With OFR2, we obtain for La3LuCr4C2Si4 [Amm2] (remark: doubtful: it includes the strain energy of another functional's geometry) an alloy formation enthalpy from the I4/mmm parent compounds La2Cr2CSi2 and Lu2Cr2CSi2 of 14.86 meV/atom.